Computed values

Crystal & Space group & Method & Volume [Å³ per atom] \\
\hline
AgAuGaAlTe4 & I-4 & DFT-r2SCAN & 30 \\